Crystal; Space group; Method; Remark; K/G; Longitudinal sound velocity v_L [km/s]; Transverse elastic wave velocity v_t [km/s]; v_m [km/s]; Debye temperature [K]; κ_ph,min [W/m-K]
rhombohedral Au₃Rb₂CsSb₂; R3̄m, #166; r2SCAN+rVV10; -; 2.13; 2.25; 1.21; 1.35; 125; 0.25
orthorhombic Nb₂ZrGe; Cmcm, #63; r2SCAN; metallic, and in good metals electrons carry most of the heat; 2.47; 5.55; 2.85; 3.19; 359; 0.89
InCrCo₂ Heusler alloy; -; r2SCAN; metallic, and in good metals electrons carry most of the heat; 1.86; 5.06; 2.83; 3.15; 392; 1.0
orthorhombic ScCuBaSeS₂; Cmcm, #63; r2SCAN; -; 3.00; 4.18; 2.01; 2.26; 238; 0.57
Ti3Cu4Al2; P-3m1; r2SCAN; metallic, and in good metals electrons carry most of the heat; 2.16; 6.14; 3.28; 3.67; 454; 1.2
YAgOSe; P4/nmm; r2SCAN; -; 2.18; 4.51; 2.41; 2.69; 304; 0.75
Sr2(SeO4)F2; C2/c; r2SCAN; -; 3.19; 4.65; 2.19; 2.46; 301; 0.84
CoSnO3; R-3; r2SCAN+U; -; 2.65; 6.32; 3.17; 3.55; 469; 1.4
tetragonal HfS; I4₁md, #109; r2SCAN; -; 1.52; 5.44; 3.22; 3.56; 412; 0.99
hexagonal Al₂Cu₃Zr; P6/mmm, #191; r2SCAN; metallic, and in good metals electrons carry most of the heat; 1.62; 6.21; 3.61; 4.01; 488; 1.2
hexagonal Rh₃SrB₂; P6/mmm, #191; r2SCAN; metallic, and in good metals electrons carry most of the heat; 1.84; 6.29; 3.53; 3.93; 492; 1.3
monoclinic Li₂B₂O₈H₄; P2₁/c, #14; r2SCAN+rVV10; -; 1.72; 6.05; 3.47; 3.85; 566; 1.8
orthorhombic ZnNa₂Si₂O₆; Fdd2, #43; r2SCAN; -; 1.72; 5.95; 3.41; 3.79; 482; 1.3
Cu4Ge3SiO12; Pmm2; r2SCAN+rVV10; -; 1.93; 4.61; 2.55; 2.84; 374; 1.1
tetragonal Cu₄LaAs₂; P4₂/mnm, #136; r2SCAN; metallic, and in good metals electrons carry most of the heat; 3.47; 4.29; 1.95; 2.20; 258; 0.71
monoclinic ScAu₂FeO₆; C2/c, #15; r2SCAN+U; -; 3.18; 5.06; 2.38; 2.68; 346; 1.0